{"compound": "HfInTe₂", "space_group": "R3̄m", "system": "on the lattice of HfInSe2", "method": "DFT-PBEsol", "density of states within about 0.2 eV of the Fermi energy [states/eV per atom]": 0.427, "average Fermi velocity [10⁵ m/s]": 7.303}
{"compound": "Al₅NAs₂Bi₂", "space_group": "R3m", "system": "on the lattice of Al5NAs2Sb2", "method": "hybrid DFT (HSE06)", "density of states within about 0.2 eV of the Fermi energy [states/eV per atom]": 0.116}
{"compound": "VBAsO", "space_group": "P4/nmm", "method": "TM", "density of states within about 0.2 eV of the Fermi energy [states/eV per atom]": 0.359, "spin polarization near the Fermi level [%]": 73.96, "maximum site-projected spin moment [Bohr magnetons]": 2.260}
{"compound": "NbAg₅", "space_group": "P4/mmm", "system": "on the lattice of ZrAg5", "method": "DFT-PBEsol", "density of states within about 0.2 eV of the Fermi energy [states/eV per atom]": 0.536}
{"compound": "hcp elemental iron", "system": "+1.2% shear strain between [11-20] and [1-100]", "method": "r2SCAN+rVV10", "density of states within about 0.2 eV of the Fermi energy [states/eV per atom]": 1.152, "average Fermi velocity [10⁵ m/s]": 3.737, "energy difference ΔE with respect to the unstrained lattice [meV per atom]": 0.906, "shear stress [GPa]": 2.440}
{"compound": "CuIn₂Bi", "space_group": "R3m", "system": "at 3 GPa", "method": "WC", "density of states within about 0.2 eV of the Fermi energy [states/eV per atom]": 0.421, "average Fermi velocity [10⁵ m/s]": 9.441}
{"compound": "Mo₄AuGeC₂", "space_group": "P6̄m2", "method": "DFT-PBEsol", "density of states within about 0.2 eV of the Fermi energy [states/eV per atom]": 0.572, "Voigt–Reuss–Hill shear modulus [GPa]": 83.93, "modulus of elasticity (Hill average) [GPa]": 224.9, "elastic modulus C11 [GPa]": 348.2, "elastic modulus C12 [GPa]": 146.3, "elastic modulus C13 [GPa]": 194.7}
{"compound": "NbO2", "space_group": "Fmm2", "method": "DFT (LDA)", "density of states within about 0.2 eV of the Fermi energy [states/eV per atom]": 0.507, "average Fermi velocity [10⁵ m/s]": 2.727}
{"compound": "Cu₂SnTe₃", "space_group": "Imm2", "method": "PBEsol+D3", "density of states within about 0.2 eV of the Fermi energy [states/eV per atom]": 0.143}
{"compound": "ZrCu₃S₄", "space_group": "P4̄3m", "system": "-1% biaxial strain in the (001) plane", "method": "TM", "density of states within about 0.2 eV of the Fermi energy [states/eV per atom]": 1.019}
{"compound": "Y₃CuSe₆", "space_group": "P1̄", "method": "DFT (r2SCAN)", "density of states within about 0.2 eV of the Fermi energy [states/eV per atom]": 0.165}
{"compound": "Ti₂Ag₅", "space_group": "I4/mmm", "method": "BEEF-vdW", "density of states within about 0.2 eV of the Fermi energy [states/eV per atom]": 0.491}